MgAl (space group R-3m)
functional: DFT-PBE
density of states within about 0.4 eV of the Fermi level: 0.436 states/eV per atom

fluorite-type LuH2 (space group Fm-3m), neutral missing lutetium atom (v_Lu), 24-atom cell
functional: DFT-r2SCAN
density of states within about 0.4 eV of the Fermi level: 0.188 states/eV per atom

HfZrMoN3 (space group P3m1), neutral Hf vacancy (site 1 of 2), 48-atom cell
functional: DFT (LDA)
density of states within about 0.4 eV of the Fermi level: 0.369 states/eV per atom

LaRu2P2 (space group I4/mmm), Ag substituting for Ru, 10% Ag
functional: DFT-r2SCAN
density of states within about 0.4 eV of the Fermi level: 0.472 states/eV per atom

MnPtSb (space group F-43m), neutral antimony self-interstitial (Sb_i), 24-atom cell
functional: DFT-PBE
density of states within about 0.4 eV of the Fermi level: 0.381 states/eV per atom
spin polarisation near the Fermi level: 10.31 %
net spin moment of the cell: 33.32 μB
largest spin moment on one atom: 3.969 μB

Rh
functional: revPBE
density of states within about 0.4 eV of the Fermi level: 1.351 states/eV per atom

WRuIr2O8 (space group Cmmm), neutral missing oxygen atom (v_O) (next to 1 Ir, 1 Ru and 1 W), 24-atom cell
functional: DFT-r2SCAN
density of states within about 0.4 eV of the Fermi level: 0.299 states/eV per atom

TaMoSe3Te (space group P3m1), neutral tellurium-on-selenium antisite (Te_Se) (site 3 of 3), 24-atom cell
functional: DFT-r2SCAN
remark: doubtful
density of states within about 0.4 eV of the Fermi level: 0.380 states/eV per atom

LaIrSi3 (space group I4mm), neutral missing silicon atom (v_Si) (4-fold site), 25-atom cell
functional: DFT-r2SCAN
density of states within about 0.4 eV of the Fermi level: 0.338 states/eV per atom

Li9Al4 (space group P-1)
functional: DFT-r2SCAN
density of states within about 0.4 eV of the Fermi level: 0.239 states/eV per atom

Ir2Pt2GeSi3 (space group Pm), arsenic at the silicon position (As_Si) (site 2 of 3), 8.33% As
functional: DFT-PBEsol
density of states within about 0.4 eV of the Fermi level: 0.181 states/eV per atom

HfWFe4 (space group P63mc)
functional: DFT-r2SCAN
density of states within about 0.4 eV of the Fermi level: 0.923 states/eV per atom
spin polarisation near the Fermi level: 22.61 %
largest spin moment on one atom: 2.384 μB